Computed values

formula & space group & method & calculated band gap [eV] \\
\hline
ScGaO3 & Pm-3m & DD-r²SCANH with spin-orbit coupling & 2.95 \\
AgBr2Cl & P21/m & HSE & 1.86 \\